We ran DFT-r2SCAN on triclinic CaCuHg2F8 (P-1) and found that its average volume per atom is 13.6 Å³ per atom.
When SrPdCu (Imma) is calculated with DFT-r2SCAN, the average volume per atom is 19.4 Å³ per atom.
When orthorhombic HfTi5In6 (Immm) is calculated with DFT-r2SCAN, the average volume per atom is 19.6 Å³ per atom.
We ran DFT-r2SCAN on triclinic AgAu3Zn (P-1) and found that its average volume per atom is 16.7 Å³ per atom.
We ran DFT-r2SCAN on orthorhombic Ag5Sb (Cmmm) and found that its average volume per atom is 18.6 Å³ per atom.
When cubic Sc3Ni6In2 (Im-3m) is calculated with DFT-r2SCAN, the average volume per atom is 15.6 Å³ per atom.
When orthorhombic NbRu6Ga5 (Cmmm) is calculated with DFT-r2SCAN, the average volume per atom is 13.8 Å³ per atom.
When tetragonal La2MnIr4Ge3 (P-4m2) is calculated with DFT-r2SCAN, the average volume per atom is 18.7 Å³ per atom.
When tetragonal Ca2Sc2Sb2P (I4/mmm) is calculated with r2SCAN+rVV10, the average volume per atom is 27.0 Å³ per atom.
We ran DFT-r2SCAN on cubic Ta2VIr (Fm-3m) and found that its average volume per atom is 15.7 Å³ per atom.
When monoclinic Tl2PuS3 (P21/m) is calculated with r2SCAN+rVV10, the average volume per atom is 27.4 Å³ per atom.
We ran DFT-r2SCAN on hexagonal CaAg3Al (P63/mmc) and found that its average volume per atom is 21.0 Å³ per atom.
We ran DFT-r2SCAN on monoclinic Rb3NaMg2Pb2 (Pm) and found that its average volume per atom is 41.8 Å³ per atom.
When monoclinic Na3AlO3 (P21/c) is calculated with DFT-r2SCAN, the average volume per atom is 13.0 Å³ per atom.
When monoclinic Ca3Cd4ZnO8 (C2/m) is calculated with DFT-r2SCAN, the average volume per atom is 12.9 Å³ per atom.
We ran DFT-r2SCAN on orthorhombic BaNi (Cmcm) and found that its average volume per atom is 33.5 Å³ per atom.
When triclinic NH4OsCl6 (P-1) is calculated with r2SCAN+rVV10, the average volume per atom is 16.9 Å³ per atom.
We ran DFT-r2SCAN on monoclinic Pd8Se2S (C2/m) and found that its average volume per atom is 15.8 Å³ per atom.
We ran DFT-r2SCAN on tetragonal LiZnInF6 (P42nm) and found that its average volume per atom is 11.9 Å³ per atom.
When tetragonal YFeSi3 (I4mm) is calculated with DFT-r2SCAN, the average volume per atom is 15.7 Å³ per atom.
When monoclinic CaNb10O18 (Pc) is calculated with DFT-r2SCAN, the average volume per atom is 12.1 Å³ per atom.
We ran r2SCAN+rVV10 on RbErCdBr6 (P-31c) and found that its average volume per atom is 36.0 Å³ per atom.
We ran DFT-r2SCAN on tetragonal Ba6InAl (I4/mmm) and found that its average volume per atom is 52.2 Å³ per atom.
When monoclinic Rb2ScUSe4 (P2/m) is calculated with r2SCAN+rVV10, the average volume per atom is 29.6 Å³ per atom.